Calculations on interstitial F in the subsurface of Ni/Si-terminated NiSi(010) (axes b < a < c, weakest-bound atom of a 10.4 F atoms/nm² adlayer (6 per cell), rest left on the surface, most stable site 2.15–4.3 Å below the surface) with rev-vdW-DF2 (remark: a whole plane shifted sideways, so it may depend on the slab's size; metastable, as a structure with a displaced host atom lies lower) yield a Δr_max of the host atoms (due to all F in the cell) of 0.75 Å and a substrate deformation energy per supercell caused by all its F atoms of 3.44 eV. Calculations on atomic O on the Si-terminated ZrSi2(021) surface (axes c < a < b, 1.6 O atoms/nm², most stable site) with rev-vdW-DF2 yield a maximum relaxation distance of any host atom of 0.27 Å and a host deformation energy of 0.29 eV. Calculations on Si at a subsurface interstitial site of the N-terminated ε-phase TaN(10-11) surface (1.2 × 10¹⁴ Si atoms/cm², most stable position in the 2.15–4.3 Å depth range) with rev-vdW-DF2 (remark: a host atom moved far off its site; metastable, as a structure with a displaced host atom lies over 1 eV lower) yield a maximum relaxation distance of any host atom of 1.37 Å and a host deformation energy of 6.66 eV. With rev-vdW-DF2, we obtain for Al-terminated Al3Ti(110) with subsurface interstitial H (1.4 × 10¹⁴ H atoms/cm², most stable position in the 2.15–5 Å depth range) a maximum relaxation distance of any host atom of 0.11 Å and a host deformation energy of 0.11 eV. With rev-vdW-DF2, we obtain for the transition state for diffusion of B into the Si-terminated PtSi(011) surface (axes b < a < c, 1.3 B atoms/nm², between its most stable site on the surface and that up to 2.37 Å deep) (remark: the saddle leads to a state with a displaced host atom) a maximum relaxation distance of any host atom of 0.97 Å and a host deformation energy of 2.23 eV. With rev-vdW-DF2, we obtain for the transition state for diffusion of F into the Si/Ti-terminated C54-TiSi2(131) surface (axes a < b < c, the most weakly bound atom of an adsorbed layer of 5.4 F atoms/nm² (4 per cell), with the others left on the surface, between its most stable site on the surface and that up to 2.15 Å deep) (remark: the saddle leads to a state with a displaced host atom) a Δr_max of the host atoms (due to all F in the cell) of 1.31 Å and a substrate deformation energy per supercell caused by all its F atoms of 2.12 eV.